We ran PBEsol on an adsorbed Ir monomer on Cu(111) stretched biaxially by 1.5% (remark: not checked against measurements; functionals disagree on its spin) and found that its adatom migration barrier for hopping in the most favourable direction is 0.089 eV.